Relaxed structures from a DFT study of N on O's site next to interstitial Li in SiO2 (P3221)

They can include metastable forms and reference structures, such as a clean host or a free molecule. Learned potentials proposed many of the starting structures, and made any amorphous part.

A periodic cell (LiNO95Si48, charge -2), relaxed in HSE06:
145
Lattice="-12.2981 4.2602 0 -2.4596 -12.7805 0 7.3788 4.2602 10.8321" pbc="T T T"
Si -13.438 -6.455 0.02
Si -6.077 -2.007 0.023
Si -3.625 -6.326 0.061
Si -1.131 -1.95 0.059
O -11.902 -6.099 0.52
O -7.051 -6.046 0.572
O -9.514 -1.753 0.628
O -7.135 2.564 0.62
O -2.165 -6.103 0.696
O -4.631 -1.733 0.674
O -11.981 2.488 0.706
O -4.789 -10.17 0.799
O -4.76 1.63 0.953
O -1.907 -11.539 1.063
O -9.537 1.707 1.096
O -9.48 -6.754 1.171
O -4.639 -6.748 1.239
O -7.075 -2.476 1.199
O -11.961 -2.426 1.189
O -2.16 -2.397 1.22
Si -6.115 1.984 1.728
Si -10.988 -6.57 1.753
Si -6.117 -6.472 1.814
Si -8.542 -2.25 1.818
Si -3.627 -2.217 1.843
Si -10.936 2.002 1.829
Si -1.115 -6.499 1.853
O -11.385 -7.962 2.444
O -9.062 -3.633 2.444
O -4.103 -3.634 2.447
O -6.671 0.618 2.385
Si -4.849 -10.202 2.505
O -6.679 -7.768 2.549
O -11.443 0.6 2.453
O -1.488 -7.846 2.609
O -1.967 0.892 2.713
Li -0.014 1.287 2.714
O -3.282 -9.662 2.866
O -10.948 -5.394 2.876
O -6.068 -5.284 2.9
O -1.093 -5.309 2.942
O -5.955 3.065 2.903
O -3.63 -1.153 3.046
O 1.524 -1.212 3.014
O -8.485 -1.145 2.993
Si -7.532 -8.591 3.64
Si -10.014 -4.3 3.569
Si -5.074 -4.233 3.587
Si -0.102 -4.236 3.606
Si -7.538 0.012 3.6
Si -9.937 4.316 3.637
Si -2.517 -8.517 3.656
Si -2.778 0.015 3.77
O -3.553 -7.375 4.181
O -5.975 -3.073 4.234
N 1.326 1.185 4.178
O -8.561 -7.496 4.27
O -10.909 -3.149 4.257
O -1.004 -3.079 4.256
O -8.453 1.139 4.277
O -3.829 0.911 4.609
O -9.087 -4.96 4.71
O -6.565 -0.594 4.737
O -4.191 -4.912 4.75
O 0.801 -4.908 4.76
O -1.718 -0.629 4.803
O -8.953 3.659 4.789
O -1.714 -9.056 4.94
O -4.335 3.594 4.952
Si -8.596 -6.34 5.381
Si -3.661 -6.304 5.371
Si 1.303 -6.291 5.412
Si -6.051 -1.966 5.399
Si -1.13 -1.977 5.424
Si 1.288 2.245 5.406
Si -8.514 2.269 5.433
Si -3.722 2.224 5.544
O -7.122 -6.08 5.989
O -2.218 -6.056 6.04
O -2.202 2.468 6.038
O -9.559 -1.785 6.092
O -4.605 -1.764 6.071
O 0.3 -1.702 6.095
O -7.072 2.396 6.147
O 2.717 2.542 6.154
O -4.678 -6.832 6.51
O 0.264 -6.765 6.546
O -7.079 -2.466 6.528
O -2.131 -2.529 6.558
O 2.747 -2.496 6.568
O 0.29 1.794 6.638
O -7.109 6.024 6.596
O -4.603 1.839 6.85
Si -6.124 -6.545 7.163
Si -1.192 -6.532 7.186
Si -8.513 -2.268 7.225
Si -3.583 -2.292 7.206
Si 1.308 -2.241 7.227
Si -1.18 2.012 7.207
Si 3.742 2.026 7.259
Si -6.111 1.992 7.377
O -8.98 -3.683 7.832
O -4.047 -3.724 7.771
O 0.759 -3.625 7.841
O -1.669 -7.904 7.871
O -1.709 0.644 7.879
O 3.265 0.642 7.941
O -4.217 4.901 7.874
O -6.573 0.612 8.056
O -6.011 -5.386 8.273
O -1.131 -5.377 8.309
O 3.851 -5.426 8.391
O -3.508 -1.181 8.372
O 1.407 -1.152 8.41
O 3.876 3.136 8.428
O -1.151 3.152 8.36
O -6.127 3.172 8.484
Si -5.062 -4.25 8.918
Si 2.381 -8.503 9.024
Si -0.2 -4.249 8.979
Si -2.619 -0.014 9.032
Si -0.166 4.247 9.002
Si 2.342 -0.025 9.075
Si -5.111 4.28 9.063
Si -7.523 -0.093 9.169
O -5.909 -3.004 9.417
O 1.493 -7.299 9.599
O -1.129 -3.099 9.617
O -1.07 5.411 9.636
O -3.559 1.102 9.713
O 3.794 -3.214 9.769
O 1.396 1.086 9.753
O -6.003 5.413 9.767
O -4.201 -4.896 10.122
O 0.693 -4.88 10.148
O -4.11 3.627 10.147
O 3.273 -0.684 10.215
O -1.655 -0.612 10.178
O 0.757 3.592 10.153
O 5.752 3.662 10.193
O -6.661 -0.746 10.339
Si 1.276 -6.24 10.8
Si -1.155 -2.006 10.808
Si -3.598 2.264 10.828
Si -1.186 6.535 10.785

A periodic cell (LiNO95Si48, charge -1, net moment 1 μB), relaxed in HSE06:
145
Lattice="-12.2981 4.2602 0 -2.4596 -12.7805 0 7.3788 4.2602 10.8321" pbc="T T T"
Si -6.059 -10.526 0.021
Si -6.077 -2.009 0.036
Si -8.572 2.257 0.024
Si -1.212 -2.041 0.084
O -2.166 -6.071 0.636
O -11.941 -6.009 0.593
O -9.538 -1.745 0.636
O -4.629 -10.328 0.717
O -7.052 -5.976 0.669
O -12.061 2.459 0.744
O -7.119 2.505 0.656
O -4.665 -1.727 0.75
O -9.496 -6.744 1.13
O -11.987 -2.509 1.122
O -4.673 1.806 1.126
O -2.128 -10.891 1.155
O -4.63 -6.77 1.158
O -2.237 -2.552 1.217
O -7.108 -2.535 1.161
O -9.569 1.772 1.19
Si -6.08 -6.553 1.823
Si -10.963 -6.544 1.761
Si -1.133 -6.532 1.786
Si -8.554 -2.269 1.801
Si -6.11 1.999 1.805
Si -3.558 -10.689 1.869
Si -3.693 -2.334 1.905
Si -11 2.016 1.873
O -11.447 -7.958 2.337
O -4.259 -3.805 2.321
O -6.638 -7.95 2.396
O -9.097 -3.642 2.434
O -6.62 0.606 2.433
O -1.585 -7.891 2.498
O 0.834 -3.625 2.549
O -1.405 0.759 2.692
O -3.549 -9.484 2.936
O -10.908 -5.447 2.943
O -1.055 -5.392 2.915
O -8.482 -1.155 2.962
O 1.384 -1.092 2.999
O -6.039 3.094 2.982
O -6.022 -5.524 3.064
O -3.683 -1.545 3.316
Si -2.758 -0.107 3.362
Si -7.518 -8.572 3.602
Si -9.997 -4.302 3.598
Si -5.099 -4.312 3.601
Si -0.133 -4.302 3.642
Si -7.537 -0.022 3.603
Si -9.908 4.352 3.599
Si -2.566 -8.445 3.659
Li -0.111 0.107 3.84
O -3.497 -7.261 4.238
O -6.039 -3.162 4.225
N 1.384 1.199 4.226
O -8.419 -7.431 4.291
O -10.934 -3.187 4.28
O -1.111 -3.231 4.311
O -3.593 0.998 4.27
O -8.465 1.103 4.272
O -1.662 -0.702 4.58
O -9.032 -4.919 4.73
O -8.894 3.649 4.654
O -4.089 3.554 4.706
O 0.783 -4.959 4.79
O -4.138 -4.819 4.799
O -6.613 -0.662 4.754
O -1.714 -9.034 4.881
Si -8.532 -6.284 5.415
Si 1.282 -6.337 5.444
Si -3.613 -6.2 5.438
Si -6.1 -2.046 5.388
Si -1.227 -2.027 5.372
Si -3.595 2.162 5.366
Si -8.503 2.283 5.373
Si 1.33 2.31 5.412
O 0.229 -1.752 6.032
O -2.14 2.439 6.008
O -7.055 2.491 6.045
O -7.092 -6.006 6.073
O -2.179 -5.962 6.129
O -9.577 -1.831 6.113
O -4.694 -1.778 6.109
O 2.762 2.639 6.13
O -7.115 -2.565 6.534
O 2.732 -2.398 6.513
O 0.259 -6.818 6.589
O -4.635 -6.734 6.571
O -2.215 -2.47 6.558
O -4.595 1.769 6.581
O 0.343 1.852 6.646
O -7.093 6.035 6.572
Si -6.085 -6.495 7.227
Si -8.531 -2.309 7.241
Si -3.651 -2.245 7.232
Si 1.277 -2.208 7.172
Si -6.052 2.012 7.206
Si -1.141 2.022 7.204
Si 3.753 2.037 7.23
Si -1.17 -6.514 7.259
O 0.822 -3.608 7.834
O -6.602 0.642 7.843
O -1.646 0.628 7.848
O 3.232 0.638 7.842
O -1.722 -7.865 7.923
O -9.019 -3.677 7.933
O -4.123 -3.627 7.907
O -4.157 4.921 7.889
O 1.343 -1.098 8.343
O -6.016 -5.372 8.381
O -1.023 -5.387 8.403
O 3.883 -5.429 8.375
O -3.541 -1.118 8.379
O -5.997 3.132 8.37
O -1.156 3.147 8.373
O 3.873 3.085 8.454
Si -5.081 -4.246 9.043
Si -0.071 -4.246 9.018
Si -7.505 -0.002 9.006
Si -2.579 0.011 9.003
Si 2.317 0.003 9.005
Si -5.082 4.274 9.04
Si 2.333 -8.546 9.091
Si -0.198 4.249 9.051
O -3.51 1.152 9.648
O 1.397 -7.389 9.698
O 3.824 -3.169 9.678
O -6.015 -3.106 9.685
O -0.997 -3.105 9.673
O 1.424 1.135 9.713
O -6.025 5.378 9.735
O -1.133 5.38 9.718
O 3.258 -0.672 10.128
O -6.519 -0.58 10.14
O -4.166 -4.89 10.199
O 0.882 -4.875 10.157
O -1.639 -0.613 10.156
O -4.13 3.644 10.178
O 0.741 3.604 10.194
O 5.704 3.615 10.265
Si -6.037 -1.955 10.819
Si -1.107 -1.979 10.819
Si 3.754 -2.033 10.823
Si -3.602 2.264 10.807

A periodic cell (LiNO95Si48), relaxed in HSE06:
145
Lattice="-12.2981 4.2602 0 -2.4596 -12.7805 0 7.3788 4.2602 10.8321" pbc="T T T"
Si -3.614 -6.246 0.006
Si -10.999 -2.005 0.009
Si -6.091 -2.006 0.003
Si -1.148 -1.995 0
Si -8.552 2.258 0
O -4.616 -10.267 0.625
O -12.007 -5.984 0.598
O -7.094 -6.035 0.648
O -4.638 -1.75 0.643
O -7.092 2.512 0.625
O -2.168 -6.002 0.679
O -9.55 -1.755 0.665
O -12.004 2.499 0.675
O -2.163 -10.991 1.143
O -9.558 -6.75 1.15
O -2.171 -2.479 1.148
O -4.618 1.788 1.118
O -4.625 -6.758 1.154
O -12.004 -2.491 1.174
O -7.089 -2.505 1.171
O -9.541 1.76 1.173
Si -3.619 -10.768 1.789
Si -11.024 -6.513 1.761
Si -6.079 -6.523 1.799
Si -1.16 -6.517 1.822
Si -8.539 -2.253 1.816
Si -3.626 -2.246 1.794
Si -10.99 2.006 1.827
Si -6.066 2.024 1.767
O -11.586 -7.886 2.369
O -4.128 -3.63 2.443
O -6.567 0.629 2.397
O -1.681 0.632 2.434
O -6.584 -7.899 2.459
O -1.673 -7.898 2.465
O -9.072 -3.622 2.476
O -11.499 0.616 2.474
O -10.941 -5.416 2.942
O -6.005 -5.393 2.949
O -3.557 -1.125 2.948
O -5.993 3.123 2.939
O -3.551 -9.656 2.955
O -1.068 -5.413 3.004
O 1.393 -1.161 3.004
O -8.444 -1.126 2.972
Si -7.523 -8.529 3.609
Si -2.609 -8.534 3.616
Si -9.999 -4.3 3.602
Si -5.062 -4.263 3.594
Si -0.14 -4.262 3.625
Si -7.471 0.017 3.571
Si -2.612 0.006 3.596
Si -9.953 4.258 3.601
O -5.996 -3.129 4.25
O -8.465 -7.395 4.252
O -3.54 -7.396 4.269
O -10.963 -3.192 4.274
O -1.029 -3.135 4.325
O -8.423 1.114 4.266
O -3.544 1.142 4.251
O 1.405 1.11 4.287
O -4.13 -4.892 4.75
O -6.542 -0.617 4.724
O -1.689 -0.635 4.745
O -8.903 3.679 4.666
O -1.675 -9.17 4.764
O -9.073 -4.911 4.766
O 0.852 -4.919 4.756
O -4.134 3.631 4.77
Si 1.241 -6.354 5.424
Si -8.55 -6.289 5.418
Si -3.627 -6.266 5.413
Si -6.07 -2 5.394
Li -9.749 0.149 5.436
Si 1.307 2.241 5.429
Si -8.489 2.314 5.442
Si -3.602 2.256 5.416
Si -1.15 -1.975 5.454
O -6.97 2.543 5.976
O -2.137 2.501 6.037
O -7.1 -6.032 6.064
O -2.179 -6.017 6.072
O -4.645 -1.763 6.085
O -9.6 -1.737 6.062
O 0.251 -1.659 6.14
O 2.755 2.511 6.079
N 2.777 -2.57 6.535
O -7.129 -2.476 6.516
O 0.245 -6.794 6.587
O -4.636 -6.75 6.572
O -2.192 -2.501 6.569
O -4.573 1.763 6.605
O 0.302 1.762 6.595
O -7.093 6 6.579
Si -6.089 -6.52 7.221
Si -1.206 -6.529 7.248
Si -3.63 -2.261 7.233
Si -8.55 -2.248 7.217
Si 1.338 -2.234 7.223
Si -6.054 2.022 7.192
Si -1.163 1.994 7.218
Si 3.753 1.986 7.233
O 3.224 -7.889 7.838
O 0.689 -3.618 7.818
O -6.601 0.645 7.827
O -1.723 -7.914 7.872
O -4.147 -3.645 7.871
O -1.704 0.619 7.852
O 3.217 0.617 7.875
O -4.128 4.879 7.873
O 3.823 -5.374 8.35
O -6.027 -5.395 8.374
O -1.107 -5.425 8.409
O -3.557 -1.146 8.395
O -6.002 3.125 8.374
O -1.116 3.103 8.391
O 3.849 3.109 8.389
O 1.346 -1.16 8.454
Si 2.319 -8.524 9.021
Si -5.088 -4.262 9.025
Si -0.171 -4.25 9.006
Si -7.535 0.036 8.989
Si -2.614 -0.005 9.027
Si 2.294 -0.015 9.042
Si -0.187 4.244 9.039
Si -5.066 4.255 9.028
O 1.391 -7.378 9.656
O -6.025 -3.12 9.66
O -1.119 -3.145 9.688
O 3.852 -3.1 9.68
O -3.542 1.129 9.693
O 1.367 1.139 9.682
O -5.988 5.402 9.68
O -1.116 5.389 9.682
O 0.803 -4.867 10.14
O -6.604 -0.614 10.136
O -4.166 -4.89 10.187
O -1.667 -0.624 10.176
O 3.255 -0.598 10.206
O -4.137 3.631 10.189
O 0.753 3.631 10.196
O 5.735 3.647 10.167
Si 1.314 -6.24 10.798
Si -6.088 -1.981 10.802
Si -1.165 -2.008 10.824

A periodic cell (LiNO95Si48, charge +1, net moment 1 μB), relaxed in HSE06:
145
Lattice="-12.2981 4.2602 0 -2.4596 -12.7805 0 7.3788 4.2602 10.8321" pbc="T T T"
Si -6.101 -10.509 0.015
Si -13.423 -6.206 0.018
Si -3.617 -6.238 0.016
Si -1.201 -2.07 0.013
Si -10.996 -2.002 0.018
Si -6.093 -2.002 0
Si -8.518 2.218 0.023
O -4.619 -10.283 0.601
O -7.08 -6.021 0.639
O -4.636 -1.751 0.646
O -12.034 2.485 0.614
O -11.981 -5.991 0.666
O -2.163 -5.993 0.661
O -9.545 -1.752 0.663
O -7.076 2.439 0.682
O -2.176 -11.012 1.108
O -9.572 1.745 1.14
O -9.537 -6.766 1.157
O -4.623 -6.747 1.167
O -12.004 -2.505 1.169
O -7.088 -2.504 1.162
O -2.206 -2.508 1.171
O -4.605 1.779 1.203
Si -3.627 -10.771 1.777
Si -10.978 -6.522 1.822
Si -6.084 -6.519 1.805
Si -1.16 -6.518 1.811
Si -8.539 -2.261 1.814
Si -3.66 -2.251 1.826
Si -11.021 1.992 1.789
Si -6.065 1.98 1.851
O -11.527 -7.904 2.435
O -6.606 -7.904 2.439
O -1.681 -7.912 2.423
O 0.75 -3.642 2.432
O -1.685 0.618 2.395
O -9.058 -3.641 2.458
O -4.181 -3.622 2.476
O -6.556 0.595 2.504
O -3.549 -9.665 2.94
O 1.351 -1.135 2.928
O -10.903 -5.421 2.992
O -6.028 -5.408 2.974
O -1.088 -5.417 2.989
O -8.461 -1.146 2.976
O -3.554 -1.125 2.971
O -6.014 3.116 2.99
Si -7.531 -8.518 3.609
Si -2.611 -8.526 3.588
Si -9.983 -4.262 3.621
Si -5.102 -4.27 3.63
Si -0.155 -4.266 3.615
Si -7.531 -0.013 3.636
Si -2.597 0.015 3.584
Si -10.008 4.254 3.591
O -8.476 -7.376 4.242
O -3.544 -7.382 4.224
O 1.346 1.132 4.223
O -3.518 1.164 4.229
O -10.933 -3.131 4.259
O -6.042 -3.146 4.299
O -1.079 -3.121 4.262
O -8.47 1.137 4.253
O -1.683 -9.149 4.749
O -1.638 -0.601 4.724
O -9.047 -4.867 4.791
O -4.161 -4.896 4.782
O 0.799 -4.883 4.763
O -6.639 -0.644 4.824
O -9.085 3.629 4.755
O -4.133 3.657 4.773
Si -8.542 -6.266 5.403
Si -3.618 -6.279 5.394
Si 1.281 -6.271 5.411
Si -6.096 -2.019 5.448
Si -1.127 -1.972 5.392
Si 1.288 2.246 5.387
Si -8.544 2.261 5.407
Si -3.609 2.269 5.4
O -7.074 -6.051 6.042
O 0.326 -1.744 6.04
O -7.086 2.518 6.04
O 2.756 2.465 6.014
O -2.172 -6.029 6.05
O -9.564 -1.806 6.085
O -4.637 -1.774 6.075
O -2.164 2.508 6.061
O -4.627 1.751 6.54
O -4.615 -6.809 6.552
O 0.285 -6.758 6.579
O -7.088 -2.518 6.634
O 2.768 -2.5 6.581
O -2.139 -2.431 6.561
O 0.296 1.763 6.562
O -7.075 6.032 6.58
Si -6.068 -6.571 7.184
Si -1.172 -6.513 7.217
Si -8.548 -2.22 7.242
Si -3.583 -2.206 7.209
Si 1.31 -2.25 7.215
Si -6.077 2.003 7.185
Si -1.155 2.006 7.213
Si 3.748 1.987 7.185
O -6.606 0.629 7.836
O -1.675 -7.892 7.872
O -4.044 -3.606 7.881
O 0.776 -3.627 7.858
O -1.668 0.629 7.866
O 3.248 0.629 7.874
O -4.114 4.877 7.914
O 3.314 -7.858 8.016
O 3.795 3.15 8.316
O -1.104 -5.382 8.364
O 3.824 -5.362 8.392
N -6.071 -5.325 8.383
O -3.551 -1.105 8.38
O 1.379 -1.135 8.378
O -5.992 3.106 8.359
O -1.084 3.124 8.373
Si 2.221 -8.527 9.037
Si -0.163 -4.249 9.012
Si -7.521 0.04 9.019
Si -2.599 0.021 9.032
Si 2.306 0.006 9.03
Si -5.077 4.23 9.04
Si -0.151 4.258 9.022
Si -4.927 -4.221 9.053
Li -7.502 -4.193 9.2
O 1.312 -7.411 9.715
O -5.953 -3.116 9.698
O -1.094 -3.113 9.666
O 3.853 -3.094 9.686
O 1.37 1.149 9.666
O -3.536 1.157 9.677
O -6.044 5.356 9.674
O -1.092 5.4 9.663
O 5.714 3.591 10.126
O -4.078 -4.89 10.222
O 0.763 -4.891 10.169
O -6.564 -0.603 10.153
O -1.679 -0.616 10.191
O 3.239 -0.604 10.196
O -4.154 3.638 10.214
O 0.771 3.642 10.192
Si -1.156 -1.997 10.83

A periodic cell (LiNO95Si48), relaxed in HSE06:
145
Lattice="-12.2981 4.2602 0 -2.4596 -12.7805 0 7.3788 4.2602 10.8321" pbc="T T T"
Si -6.085 -10.513 0.021
Si -3.621 -6.247 0.008
Si -6.099 -1.999 0.003
Si -8.518 2.276 0.012
O -4.606 -10.279 0.608
O -7.081 -6.017 0.64
O -11.986 -6.003 0.654
O -2.176 -5.991 0.663
O -9.54 -1.741 0.671
O -4.649 -1.741 0.655
O -7.061 2.438 0.675
O -12.049 2.488 0.677
O -2.16 -11.024 1.119
O -12.005 -2.466 1.142
O -2.217 -2.505 1.128
O -9.555 1.78 1.147
O -9.534 -6.761 1.161
O -4.632 -6.762 1.154
O -7.092 -2.511 1.164
O -4.592 1.782 1.209
Si -3.605 -10.769 1.778
Si -10.985 -6.522 1.809
Si -6.085 -6.519 1.804
Si -1.155 -6.5 1.801
Si -8.537 -2.256 1.822
Si -3.651 -2.25 1.815
Si -11.001 2.001 1.806
Si -6.06 1.981 1.843
O -6.615 -7.899 2.442
O -1.657 -7.893 2.431
O -1.681 0.635 2.414
O -11.52 -7.896 2.452
O -9.059 -3.635 2.465
O -4.17 -3.618 2.475
O -11.5 0.617 2.459
O -6.544 0.593 2.498
O -3.526 -9.652 2.933
O -10.916 -5.408 2.971
O -6.015 -5.402 2.961
O -1.084 -5.391 2.968
O -8.446 -1.143 2.986
O -3.534 -1.127 2.963
O 1.369 -1.138 2.961
O -6.016 3.112 2.988
Si -7.54 -8.518 3.612
Si -2.596 -8.511 3.587
Si -9.986 -4.269 3.621
Si -5.089 -4.271 3.632
Si -0.147 -4.255 3.613
Si -7.506 -0.014 3.64
Si -2.594 0.018 3.594
Si -9.993 4.258 3.609
O -8.497 -7.389 4.241
O -3.534 -7.375 4.221
O -3.526 1.151 4.248
O -10.934 -3.131 4.257
O -6.034 -3.146 4.291
O -1.074 -3.106 4.25
O -8.438 1.136 4.27
O 1.359 1.13 4.252
O -1.667 -9.141 4.745
O -1.636 -0.597 4.734
O -9.06 -4.886 4.786
O -4.149 -4.899 4.776
O 0.773 -4.888 4.777
O -6.598 -0.644 4.814
O -9.061 3.633 4.768
O -4.133 3.643 4.758
Si -8.52 -6.274 5.411
Si -3.644 -6.291 5.416
Si 1.269 -6.277 5.412
Si -1.133 -1.973 5.398
Si -8.527 2.263 5.421
Si -3.614 2.269 5.41
Si 1.297 2.26 5.399
Si -6.083 -2.029 5.451
O -7.062 -6.064 6.017
O 0.326 -1.75 6.041
O 2.762 2.483 6.029
O -2.183 -6.038 6.056
O -9.581 -1.787 6.081
O -4.63 -1.81 6.093
O -7.08 2.523 6.074
O -2.162 2.502 6.06
O -4.638 -6.833 6.545
O 0.274 -6.776 6.575
O -7.109 -2.498 6.612
O 2.769 -2.501 6.581
O -2.134 -2.438 6.566
O -4.626 1.755 6.557
O 0.301 1.792 6.575
O -7.074 6.031 6.582
Si -1.182 -6.519 7.218
Si 1.31 -2.251 7.215
Si -8.56 -2.215 7.232
Si -3.582 -2.248 7.241
Si -6.071 1.996 7.218
Si -1.155 2.023 7.222
Si 3.758 1.992 7.193
Si -6.076 -6.516 7.252
O -6.605 0.606 7.835
O -4.184 4.82 7.779
O -1.674 -7.897 7.883
O -3.998 -3.623 7.935
O 0.785 -3.628 7.863
O -1.648 0.639 7.876
O 3.243 0.631 7.872
O 3.287 -7.859 7.977
O 3.801 3.141 8.338
N -6.048 -5.403 8.449
O -1.089 -5.389 8.363
O 3.807 -5.364 8.39
O -3.542 -1.091 8.364
O 1.376 -1.13 8.373
O -5.995 3.065 8.419
O -1.097 3.14 8.382
Si 2.242 -8.53 9.038
Li -7.442 -4.279 9.02
Si -4.974 -4.322 9.025
Si -0.155 -4.256 9.014
Si -7.519 0.019 9.022
Si -2.593 0.021 9.027
Si 2.304 0.008 9.027
Si -5.048 4.24 8.993
Si -0.166 4.276 9.035
O 1.332 -7.42 9.727
O -5.961 -3.135 9.675
O -1.078 -3.118 9.672
O 3.858 -3.102 9.68
O 1.371 1.149 9.671
O -3.519 1.162 9.679
O -6.013 5.349 9.671
O -1.083 5.425 9.677
O 5.749 3.595 10.105
O 0.777 -4.898 10.167
O -4.019 -4.816 10.249
O -6.578 -0.628 10.16
O -1.674 -0.622 10.186
O 3.231 -0.613 10.191
O 0.759 3.64 10.196
O -4.099 3.663 10.167
Si -6.043 -1.994 10.82
Si -1.157 -2.001 10.83
Si 6.206 2.195 10.827
Si -3.603 2.286 10.829

A periodic cell (LiNO95Si48, charge -1, net moment 1 μB), relaxed in HSE06:
145
Lattice="-12.2981 4.2602 0 -2.4596 -12.7805 0 7.3788 4.2602 10.8321" pbc="T T T"
Si -6.017 -10.408 0.017
Si -11.007 -2.019 0.021
Si -1.139 -1.987 0.026
Si -8.539 2.228 0.007
Si -13.621 -6.364 0.11
O -4.575 -9.796 0.449
O -7.111 -6.048 0.619
O -4.629 -1.767 0.64
O -2.176 -6.002 0.659
O -9.56 -1.771 0.68
O -11.992 2.518 0.702
O -7.099 2.495 0.657
O -12.193 -6.191 0.829
O -9.611 -6.677 1.052
O -4.647 -6.716 1.128
O -7.085 -2.514 1.144
O -9.538 1.644 1.132
O -4.609 1.85 1.149
O -2.425 -11.14 1.165
O -12.031 -2.529 1.157
O -2.16 -2.464 1.178
Si -3.984 -10.768 1.723
Si -11.004 -6.575 1.847
Si -6.097 -6.507 1.784
Si -1.186 -6.541 1.815
Si -8.525 -2.267 1.812
Si -3.621 -2.227 1.812
Si -10.947 1.987 1.82
Si -6.056 2.035 1.801
O -11.222 -8.017 2.517
O -6.607 -7.864 2.479
O -1.735 -7.901 2.455
O -9.045 -3.639 2.462
O -4.119 -3.614 2.462
O 0.779 -3.607 2.504
O -6.553 0.642 2.454
Li 0.285 0.487 2.78
O -1.506 0.583 2.767
O -3.668 -9.644 2.902
O -6.023 -5.359 2.918
O 1.524 -1.096 2.906
O -10.898 -5.41 2.96
O -1.075 -5.406 2.96
O -8.404 -1.149 2.964
O -3.572 -1.098 2.957
O -6.017 3.146 2.97
Si -2.714 -8.557 3.578
Si -7.542 -8.504 3.627
Si -9.986 -4.266 3.612
Si -5.072 -4.254 3.594
Si -0.163 -4.268 3.631
Si -7.468 -0.01 3.608
Si -2.643 -0.02 3.72
Si -9.806 4.287 3.68
N 1.448 1.18 4.135
O -3.651 -7.38 4.193
O -8.477 -7.369 4.282
O -1.12 -3.154 4.289
O -10.925 -3.123 4.251
O -6.003 -3.119 4.25
O -8.431 1.083 4.282
O -3.612 1.119 4.32
O -1.808 -9.106 4.791
O -9.04 -4.86 4.774
O -4.167 -4.894 4.764
O 0.782 -4.889 4.777
O -6.526 -0.625 4.766
O -8.928 3.575 4.83
O -4.175 3.638 4.795
O -1.862 -0.728 4.945
Si 1.293 2.271 5.335
Si -3.662 -6.297 5.377
Si 1.298 -6.272 5.417
Si -8.563 -6.246 5.436
Si -6.05 -2.014 5.422
Si -3.624 2.272 5.445
Si -1.215 -2.083 5.495
Si -8.497 2.179 5.462
O -2.189 -6.091 5.992
O -2.152 2.54 6.03
O -7.112 -6.028 6.097
O -9.544 -1.777 6.06
O -4.599 -1.816 6.087
O 0.256 -1.795 6.076
O -7.058 2.36 6.15
O 2.697 2.651 6.103
O -4.648 -6.762 6.57
O 0.286 -6.745 6.576
O 2.735 -2.561 6.569
O -7.078 -2.496 6.564
O 0.311 1.783 6.564
O -7.139 6.079 6.576
O -2.171 -2.65 6.666
O -4.57 1.789 6.663
Si -6.094 -6.537 7.237
Si -1.189 -6.52 7.18
Si -8.528 -2.251 7.218
Si 1.291 -2.277 7.216
Si -1.136 2.031 7.179
Si 3.702 2.097 7.219
Si -3.622 -2.301 7.278
Si -6.03 1.952 7.314
O -1.705 0.663 7.819
O 3.209 0.694 7.848
O -1.659 -7.892 7.87
O -9.03 -3.627 7.88
O 0.761 -3.647 7.862
O -4.145 4.859 7.881
O -4.203 -3.632 7.958
O -6.474 0.568 8
O 3.855 -5.37 8.347
O -1.183 -5.348 8.287
O -6.025 -5.439 8.415
O -3.518 -1.137 8.388
O 1.396 -1.14 8.354
O -6.013 3.113 8.436
O -1.092 3.136 8.362
O 3.833 3.175 8.419
Si -0.237 -4.245 8.981
Si -2.595 0.034 8.996
Si 2.313 0.016 8.997
Si -0.143 4.259 9.009
Si 2.332 -8.48 9.058
Si -5.133 -4.287 9.095
Si -7.512 -0.031 9.09
Si -5.063 4.251 9.06
O -1.149 -3.063 9.59
O -1.069 5.41 9.646
O 1.454 -7.312 9.713
O -6.104 -3.188 9.746
O 3.869 -3.098 9.656
O -3.546 1.14 9.679
O 1.361 1.122 9.675
O -5.975 5.399 9.717
O -1.617 -0.551 10.135
O 3.266 -0.608 10.142
O -4.196 -4.911 10.249
O 0.617 -4.881 10.162
O -4.125 3.633 10.216
O 0.773 3.626 10.177
O 5.741 3.64 10.184
O -6.656 -0.695 10.28
Si -1.178 -1.964 10.77
Si 3.761 -1.985 10.815
Si 1.299 2.249 10.821
